First-principles data

Compound, Symmetry, Method, Density [g/cm³], Energy above competing phases [meV/atom], Cohesive energy [eV/atom]
Pd2Ir2S5, Pc, r²SCAN+rVV10, 8.56, 103, 4.78